Calculated properties

1. Sc₄YMg (P4/mmm, no. 123), (110) facet, 9.4 Å film: HSE calculated bandgap 0.00 eV
2. Ca4MgTe3S2 (Imm2): DD-r2SCANH calculated bandgap 2.94 eV